NMe3 adsorbed on amorphous SiO2 with 4.1 Si-CH3 per nm² (molecular adsorption, coverage 0.69 nm⁻²) was studied in HSE06-D3//r2SCAN+rVV10 (remark: not checked against measurements; one small patch, and a learned potential made the glass), where its E_ads (negative for stable adsorption) equals -0.56 eV.
Within optB88-vdW//rev-vdW-DF2, HCl adsorbed on Ni/Si-terminated NiSi(010) (axes b < a < c) (remark: the same calculation in rev-vdW-DF2 missed its lab check) is found to have an adsorption energy (negative values indicate binding) of -0.26 eV.
Al(C2H5)3 adsorbed on Al-terminated Al3Ta(110) was studied in RPBE//rev-vdW-DF2 (remark: the same calculation in rev-vdW-DF2 missed its lab check; some starts fell apart, so it may be short-lived), where its adsorption energy (negative values indicate binding) equals -0.05 eV and its formation energy, ΔE_form, using solid Al, CH4 gas and H2 gas as references equals 4.91 eV.
adsorption structure of Si2H6 on bare, non-hydroxylated m-HfO2(-111) (molecular adsorption, coverage 0.76 nm⁻²) was studied in ωB97M-V//r2SCAN+rVV10 (remark: not checked against measurements; at best metastable, as a reacted form is lower in r2SCAN+rVV10), where its E_ads (negative for stable adsorption) equals -1.14 eV.
Within optB88-vdW//rev-vdW-DF2, SiCl3CH2CHCH2 adsorbed on the Si-terminated CoSi2(111) surface (remark: the same calculation in rev-vdW-DF2 missed its lab check) is found to have an adsorption energy (negative values indicate binding) of -0.71 eV and an energy of formation from CH4(g), SiH4(g), HCl(g) and H2(g) of -0.40 eV.
Within rev-vdW-DF2, C2H4 on the bare TiN(100) surface (molecular adsorption, coverage 0.86 nm⁻²) (remark: the same calculation in r2SCAN+rVV10 missed its lab check) is found to have an E_ads (negative for stable adsorption) of -0.44 eV.
Hf(NEtMe)4 adsorbed on Si(100)-(2×1), with one Cl on each dimer atom (molecular adsorption, coverage 0.42 nm⁻²) was studied in r2SCAN+rVV10 (remark: not checked against measurements; the gap nearly closes, so it's sensitive to the cell and method), where its E_ads (negative for stable adsorption) equals -0.67 eV.
Within rev-vdW-DF2//r2SCAN+rVV10, WCl5 on AlN(0001) terminated by a 3:1 mix of NH2 and NH3 on the top Al atoms (molecular adsorption, coverage 1.00 nm⁻²) (remark: not checked against measurements; the slab has an unscreened polarization field; a bond of the surface opens) is found to have an E_ads (negative for stable adsorption) of -0.73 eV.
HF adsorbed on GaN(0001), with three Cl for every four top Ga atoms (coverage 0.95 per nm², intact) was studied in HSE06-D3//r2SCAN+rVV10 (remark: not checked against measurements; distant slab atoms move, so it may depend on the cell's size; the slab has an unscreened polarization field), where its E_ads (negative for stable adsorption) equals -0.39 eV.
Within RPBE//rev-vdW-DF2, SiH3Cl adsorbed on Si-terminated PtSi(011) (axes b < a < c) (remark: the same calculation in rev-vdW-DF2 missed its lab check) is found to have an adsorption energy (negative values indicate binding) of 0.19 eV and a formation energy E_f with respect to gaseous SiH4, HCl and H2 of -0.50 eV.
H2S adsorbed on bare zinc-blende ZnS(110) (coverage 0.82 per nm², intact) was studied in RPBE-D3//r2SCAN+rVV10 (remark: the same calculation in r2SCAN+rVV10 missed its lab check), where its E_ads (negative for stable adsorption) equals -0.73 eV.
Within optB88-vdW//rev-vdW-DF2, TiF4 adsorbed on the TiSi2 (131) facet terminated by silicon and titanium (C54 structure, a axis shortest, c axis longest) (remark: the same calculation in rev-vdW-DF2 missed its lab check; some starts fell apart, so it may be short-lived) is found to have an adsorption energy (negative values indicate binding) of -2.68 eV and a formation energy, ΔE_form, using solid Ti, HF gas and H2 gas as references of -8.66 eV.
Within optB88-vdW//rev-vdW-DF2, adsorbed cyclo[CH2CH2CH2CH2CHCH] on the Al-terminated Al3Ti(110) surface (remark: the same calculation in rev-vdW-DF2 missed its lab check) is found to have an adsorption energy (negative values indicate binding) of -0.65 eV and an energy of formation from CH4(g) and H2(g) of 4.57 eV.
Within optB88-vdW//rev-vdW-DF2, MoOCl4 adsorbed on Si-terminated tetragonal MoSi2(112) precovered with 12.1 O per nm² (1.24 nm² cell) (remark: the same calculation in rev-vdW-DF2 missed its lab check on clean surfaces; the surface itself rearranges; an adsorbed state may be short-lived; it may split as it lands; the layer has a lower arrangement that the search missed; may include a further rebuilding of the surface) is found to have an adsorption energy (negative values indicate binding) of -2.14 eV.
Within rev-vdW-DF2, dicobalt hexacarbonyl tert-butylacetylene adsorbed on bare Mo(110) (molecular adsorption, coverage 0.65 nm⁻²) (remark: the same calculation in r2SCAN+rVV10 missed its lab check; partly dissociated, with a bond stretched by over 18%) is found to have an E_ads (negative for stable adsorption) of -8.51 eV.
octafluorocyclobutane adsorbed on bare Ru(0001) (molecular adsorption, coverage 0.99 nm⁻²) was studied in rev-vdW-DF2 (remark: the same calculation in r2SCAN+rVV10 missed its lab check), where its E_ads (negative for stable adsorption) equals -0.28 eV.